Calculated properties

MACE-MPA-0 (machine-learned potential) gives orthorhombic Pb2SbNbO6 (Pmm2, No. 25) a minimum optical phonon frequency ω_min at the Γ point (imaginary modes negative) of -182.6 1/cm.
rVV10 predicts that hexagonal MnBN2 (P-6m2, No. 187) has a minimum optical phonon frequency ω_min at the Γ point (imaginary modes negative) of -27.16 1/cm.
PBE gives cubic AuZnAl (F-43m, No. 216) a minimum optical phonon frequency ω_min at the Γ point (imaginary modes negative) of 149.4 1/cm.
PBE gives cuprite Cu2O (+2.25% shear strain between [001] and [110]) a minimum optical phonon frequency ω_min at the Γ point (imaginary modes negative) of 68.94 1/cm.
PET-MAD-S 1.6 (machine-learned potential) gives trigonal Ga2CS (P3m1, No. 156) (+1.2% biaxial strain in the (10-10) plane) a minimum optical phonon frequency ω_min at the Γ point (imaginary modes negative) of 108.3 1/cm.
GFN1-xTB (tight binding) gives In2Ga3N5 (R3m) a minimum optical phonon frequency ω_min at the Γ point (imaginary modes negative) of 48.50 1/cm.
SevenNet-0 (machine-learned potential) predicts that rhombohedral ScInAl2O6 (R3, No. 146) has a minimum optical phonon frequency ω_min at the Γ point (imaginary modes negative) of 160.1 1/cm.
optB88-vdW gives CuAu-ordered Ga2AsSb (P-4m2) a minimum optical phonon frequency ω_min at the Γ point (imaginary modes negative) of 59.46 1/cm.